{"compound": "FeAs2", "space_group": "Pnnm", "system": "on the lattice of RuAs2", "method": "DFT-PBEsol", "theoretical smallest direct gap [eV]": 0.333}
{"compound": "Cu5Co4Ni", "space_group": "P4/mmm", "method": "DFT-PBEsol", "remark": "doubtful", "density of states N(E) averaged over approximately E_F ± 0.2 eV [states/eV per atom]": 0.971, "spin polarisation of the electronic states near the Fermi level [%]": -71.08}